single W atom on free-standing ML 1H-MoS₂ with a pair of nearest-neighbour vacant S columns was studied in HSE06+rVV10 on r²SCAN+rVV10 geometries (remark: not checked against measurements; leaving the opening costs more; at its deepest site the atom has taken the place of one Mo, which it pushed off), where its through-plane migration barrier across the sheet from the deepest site equals 2.03 eV.

lone vanadium adatom on suspended monolayer 1H-WSe₂ with one oxygen dopant replacing an Se atom of the upper face was studied in r²SCAN+rVV10 (remark: not checked against measurements; the path crosses beside the opening; assumes that the spin changes freely; a lower state that displaces an atom of the sheet isn't counted), where its through-plane migration barrier across the sheet from the deepest site equals 1.98 eV.

one Mn atom on a free-standing InSe monolayer missing one Se atom from its upper face was studied in r²SCAN+rVV10 (remark: not checked against measurements; assumes that the spin changes freely; leaving the opening costs more), where its through-plane migration barrier across the sheet from the deepest site equals 1.34 eV.

one Mn atom on free-standing monolayer 1H-MoSe2 with two neighbouring empty Se columns was studied in rev-vdW-DF2 on r²SCAN+rVV10 geometries (remark: not checked against measurements; the path didn't fully converge; assumes that the spin changes freely; leaving the opening costs more), where its through-plane migration barrier across the sheet from the deepest site equals 0.59 eV.

lone vanadium adatom on suspended monolayer 1H-MoTe₂ with one oxygen dopant replacing an Te atom of the upper face was studied in RPBE on r²SCAN+rVV10 geometries (remark: not checked against measurements), where its through-plane migration barrier across the sheet from the deepest site equals 2.41 eV.

Within RPBE on r²SCAN+rVV10 geometries, one Re atom on free-standing 1H-MoS₂ single layer with one column of S (upper and lower) substituted by O (remark: not checked against measurements) is found to have a through-plane migration barrier across the sheet from the deepest site of 3.26 eV.

Within RPBE-D3(0) on r²SCAN+rVV10 geometries, an isolated N atom on free-standing 1L h-BN with a hexagonal six-atom pore whose 6 rim atoms are each bonded to one H (remark: r2SCAN+rVV10 missed the one such barrier measured; the atom probably desorbs more easily than it passes; assumes that the spin changes freely; changing places with one of the sheet's atoms may be far easier; a lower state that displaces an atom of the sheet isn't counted; partly strain, at r2SCAN+rVV10's lattice constant) is found to have an activation energy for passage through the sheet from the lowest-energy site of 1.47 eV.

Within HSE06+rVV10 on r²SCAN+rVV10 geometries, one Ag atom on free-standing pristine monolayer InSe (remark: not checked against measurements) is found to have a through-plane migration barrier across the sheet from the deepest site of 0.89 eV.

Within rev-vdW-DF2 on r²SCAN+rVV10 geometries, Ag adatom on free-standing 1L 1H-WSe₂ with one V_W point defect (remark: not checked against measurements; leaving the opening costs more; this method shows no barrier at that structure) is found to have a through-plane migration barrier across the sheet from the deepest site of -0.02 eV.

Within r²SCAN+rVV10, one hafnium atom on an unsupported 1T-HfS₂ monolayer with two sulfur vacancies, one on each side, at the closest possible distance (remark: not checked against measurements; assumes that the spin changes freely; a site away from the opening is lower) is found to have a through-plane migration barrier across the sheet from the deepest site of 1.96 eV.